First-principles data

Task: estimate the r2SCAN result for Sr2ZnGa3 (space group Fmmm).
Answer: density of states at the Fermi level 0.62 per eV per atom

Task: estimate the r2SCAN result for Pt2Ir3V3 (space group Immm, no. 71).
Answer: resistivity–mean free path product along the worst axis 22.5 ×10⁻¹⁶ Ω m²

Q: What does HSE06 give for Sr5Sb4 (space group Cmce, no. 64)?
A: The calculated smallest direct gap is 0.98 eV, the calculated band gap with SOC is 0.55 eV and the calculated SOC-corrected minimum direct gap is 0.88 eV.

Task: estimate the r2SCAN result for AlPt12Hf3 (space group P4/mmm, no. 123).
Answer: resistivity–mean free path product along the worst axis 39.6 ×10⁻¹⁶ Ω m²

Task: estimate the r2SCAN result for B2 ScPt (space group Pm-3m).
Answer: interband ε2 at 0.5 eV 4.0, interband ε2 at 0.75 eV 2.4, interband ε2 at 1 eV 8.8, interband ε2 at 1.25 eV 7.3, interband ε2 at 1.5 eV 6.4 and interband ε2 at 2 eV 6.3

Q: What does r2SCAN+U give for CrCaP2O7 (space group P-1, no. 2)?
A: The modulus of rigidity (G) is 36.6 GPa, the Young's modulus E is 92.8 GPa, the transverse contraction ratio is 0.27, the mass density is 3.37 g/cm³, the inverse volume compressibility is 59.5 GPa and the universal anisotropy index A^U is 2.5.

Task: estimate the r2SCAN result for PtRh5Ti6 (space group Immm, no. 71).
Answer: mass density 9.29 g/cm³

Task: estimate the r2SCAN+rVV10 result for ordered Cs0.5Rb0.5CaBi (space group P4mm, no. 99).
Answer: ΔHf -0.90 eV per atom

Task: estimate the r2SCAN result for AlNa5S4 (space group P21/m, no. 11).
Answer: effective electron mass in the b direction 0.31 m_e, conduction-band effective mass at 10° from the c axis 0.32 m_e and CB effective mass me* at 10° from the a* direction 0.36 m_e

Q: What does r2SCAN give for CsAg2HfF8 (space group C2/m)?
A: The hole effective mass at 2 degrees from the crystallographic a direction is 5.6 m_e, the hole effective mass mh* at 2° from the (001) normal is 18 m_e and the hole eff. mass (b direction) is 18 m_e.

Task: estimate the r2SCAN+rVV10 result for PbLi2I4 (space group C2/m, no. 12).
Answer: V/N 34.8 Å3/atom

Task: estimate the r2SCAN result for ZnNaKH4 (space group P21/m, no. 11).
Answer: hole eff. mass (b direction) 1.3 m_e, hole effective mass at 5 degrees from the crystallographic a direction 2.0 m_e and hole effective mass mh* at 5° from the (001) normal 29 m_e

Task: estimate the HSE06 result for PrNdO2CN2 (space group P3m1, no. 156) (remark: 4f levels left out).
Answer: calculated smallest direct gap 4.95 eV

Q: What does HSE06 give for InTe2Se (space group P21/m, no. 11)?
A: The calculated Eg is 0.00 eV.

Q: What does r2SCAN give for Sn2PdMgLa (space group I-4m2, no. 119)?
A: The zz component of the Sn electric-field-gradient tensor in its principal axis system is 11.7 ×10²¹ V/m² and the asymmetry parameter of the electric field gradient at Sn is 0.62.

Q: What does r2SCAN give for Rh4Ni8Co (space group C2/m, no. 12)?
A: The average Co Bader charge is 0.33 e, the average Ni Bader charge is 0.10 e and the average Rh Bader charge is -0.29 e.